We ran r²SCAN+rVV10 on NiTiO3(0001) [R-3]/GaSb(111)A [F-43m] and found that its work of separation is 1.28 J/m², its shortest distance across is 1.97 Å and its interface dipole is -0.797 eV.
When I4/mcm Ta2Si(101) on Pca21 HfO2(110) is calculated with r²SCAN+rVV10, the shortest distance across is 1.97 Å and the interface dipole is 0.912 eV.
We ran r²SCAN+rVV10 on RbLaSe2(10-14) [R-3m]/Ge(100) [Fd-3m] and found that its work of separation is 0.763 J/m², its shortest distance across is 2.54 Å and its interface dipole is -1.42 eV.
When In0.0625Ga0.9375Sb/InAs0.75Sb0.25 grown on In0.0625Ga0.9375Sb(001) is calculated with HSE06 with spin–orbit coupling, the electron barrier from the first layer into the second is -0.740 eV, the hole barrier from the first layer into the second is 0.321 eV, the calculated first layer's gap is 0.478 eV and the calculated second layer's gap is 0.0585 eV.
We ran r²SCAN+rVV10 on YSi2(11-20) [P6/mmm]/ZrPtGe(001) [Pnma] and found that its work of separation is 2.76 J/m², its shortest distance across is 2.30 Å and its contact potential is -0.959 eV.
We ran r²SCAN+rVV10 on Nb2AlC(0001) [P6_3/mmc]/Au(111) [Fm-3m], fit 2 and found that its work of separation is 3.95 J/m², its shortest distance across is 2.68 Å and its contact potential is -0.548 eV.
When In0.1875Al0.6875Ga0.125As/GaAs0.8125P0.1875 grown on GaAs(001) is calculated with HSE06 with spin–orbit coupling, the electron barrier from the first layer into the second is -0.125 eV, the hole barrier from the first layer into the second is -0.259 eV, the calculated first layer's gap is 1.84 eV and the calculated second layer's gap is 1.46 eV.
We ran r²SCAN+rVV10 on P-3m1 SrMg2As2(0001) on F-43m GaAs(111)A, fit 3 and found that its work of separation is 1.04 J/m², its shortest distance across is 2.63 Å and its interface dipole is -0.762 eV.
We ran r²SCAN with HSE06 band edges on V/CdS(0001) (remark: this method failed a lab check: a barrier's change between two contacts on one III–V crystal; this method failed a lab check: a barrier's change between two nitrides or other such compounds on Si or Ge) and found that its electron barrier is -0.00794 eV and its hole barrier is 2.17 eV.
We ran r²SCAN+rVV10 with HSE06 band edges on the SrTe(100) [Fm-3m]/NdPdBi(100) [F-43m] interface (remark: 4f levels left out) and found that its valence offset (film less substrate) is -2.02 eV and its conduction offset (film less substrate) is -0.0329 eV.
When Li2PdO2(001) [Immm]/SnO2(101) [P4_2/mnm], fit 2 is calculated with r²SCAN+rVV10, the work of separation is 1.33 J/m², the shortest distance across is 1.82 Å and the interface dipole is -2.36 eV.
When the interface between amorphous Hf0.6Ti0.4O2 and 4H-SiC is calculated with r²SCAN with hybrid band edges (remark: a learned potential made the glass; this method failed a lab check: barrier for electrons), the electron barrier is 0.229 eV.